Simulation summary

clean Cu(111) surface, reaction [C4H4N]* + HfCp(NMe2)3 → NMe2* + [C4H4N]Hf(C5H5)(NMe2)2* (HfCp(NMe2)3 = (cyclopentadienyl)tris(dimethylamido)hafnium) at a full inhibitor layer of pyrrole (bound by pyrrole → C4H4N* + ½ H2; 4.0 per nm²), less one molecule per cell,, surface cell area 1.48 nm², p = 10 Pa
functional: transition-state theory on optB88-vdW//r2SCAN+rVV10
remark: not checked against measurements; from a constrained structure, not a true saddle; with estimated vibrations
base-10 logarithm of the unimolecular rate constant from the adsorbed state in s⁻¹ at 250 °C: 5.6

reaction [Pt(H2O)4]²⁺ ⇌ [Pt(OH)(H2O)3]⁺ + H⁺ in aqueous solution
functional: PBE0-D3(BJ)/SMD//B3LYP-D4 with 12 explicit outer waters
remark: the same calculation in ωB97M-V/SMD missed its lab check; the method's mean absolute error on like measurements is 2.2 log units
acidity constant pK_a at 25 °C: 0.5

clean α-Al2O3(0001) surface, etch step (*F)2(*O)3AlF → the surface without it + AlF3(g) (AlF3 leaving; once the site has reacted with 3 HF), simulation cell with a 1.37 nm² cross-section parallel to the surface
functional: r2SCAN+rVV10
remark: it's only for a move to another site; the saddle may be that of another motion
zero-point vibrational energy correction to the activation barrier: 0.00 eV

Mo(110) slab with a CH2CHCHCH2 adsorbate layer, 1.12 nm² of surface per periodic cell
functional: r2SCAN+rVV10//rev-vdW-DF2
remark: a forced packing, past saturation
mean adsorption energy (per adsorbate, negative for favorable adsorption) at a surface density of 4.5 nm⁻²: -1.95 eV

aqueous equilibrium [CdCl3(H2O)3]⁻ ⇌ [CdCl3(OH)]²⁻ + 2 H2O + H⁺
functional: LC-ωPBE-D3(BJ)/SMD//B3LYP-D4 with no outer waters and a literature proton hydration energy
remark: the same calculation in ωB97M-V/SMD missed its lab check; the method's mean absolute error on like measurements is 4.1 log units
acidity constant pK_a at 25 °C: 10.1

clean Co(0001) surface, reaction [C2H5O]* + Hf(NMe2)4 → NMe2* + [C2H5O]Hf(NMe2)3 (Hf(NMe2)4 = tetrakis(dimethylamido)hafnium) at a full inhibitor layer of ethanol (bound by EtOH → C2H5O* + ½ H2; 5.4 per nm²), cell footprint 1.47 nm²
functional: optB88-vdW//r2SCAN+rVV10
remark: not checked against measurements; the separated products may be too high
ΔE_rxn (separated reactants → separated products): 0.34 eV

reaction Ru(EtCp)(dmpd)* → Ru(cyclo[C(CHCH3)CHCHCHCH])(dmpd)* + H* on Ru(0001) precovered with 10.1 H per nm², 1.59 nm² cell, dmpd: 2,4-dimethylpentadienyl
functional: optB88-vdW//rev-vdW-DF2
remark: the same calculation in rev-vdW-DF2 missed its lab check on clean surfaces' barriers; the search may have missed a lower arrangement of the layer
E_TS − E_IS, with the adsorbed reactant as initial state: 0.74 eV
E_TS(covered) − E_TS(clean), both relative to the gas phase: 0.37 eV

quartz (silicon(IV) oxide) (P3_221, No. 154), As dopant on a Si site, overall spin moment 1 μB when the defect charge is 0, 0 μB when it is -1
functional: HSE
remark: one charge is never the lowest (negative U); such energies were too low in their lab check
E_em for electron capture at q = 0 (vertical, if radiative): 1.65 eV
vertical optical transition energy for electron ionization at q = -1: 5.05 eV
photon energy of vertical emission on hole capture at charge -1, if radiative: 2.77 eV
vertical excitation energy from the VBM to the defect level, initial charge state 0: 6.17 eV